Calculated properties

r2SCAN+rVV10 shifted to the HSE06 gap run on C2H3ClCuN [Pnma] finished: onset of direct absorption at 1 per μm = 4.59 eV, calculated onset above band gap = 0.32 eV, onset of direct absorption at 10 per μm = 4.72 eV, direct absorption at 589 nm = 0.00 per μm, efficiency of an ideal solar cell 0.5 μm thick by direct absorption = 0.0 %